- sapphire (alumina), substitutional calcium impurity at the aluminum site neighboring a substitutional germanium impurity at the aluminum site (Ca_Al–Ge_Al), charge +2, spin 1, about C1 symmetry, nucleus: O with 3 Al at 1.86 to 1.94 Å, 1 O at 2.13 Å and 1 Ca at 2.15 Å, 5.82 Å from the atom with the most spin: HSE Fermi contact hyperfine coupling a_iso of ¹⁷O -33.9 MHz, ¹⁷O anisotropic HFCC A_aniso (A∥ = A_iso + 2A_aniso) -36.4 MHz, ¹⁷O nuclear quadrupole coupling e²Qq/h -6.86 MHz, asymmetry of the EFG tensor 0.28, spin density integrated over the atom's Voronoi cell 0.436 electrons, spin-up minus spin-down s occupation in the atom's PAW sphere 0.011 electrons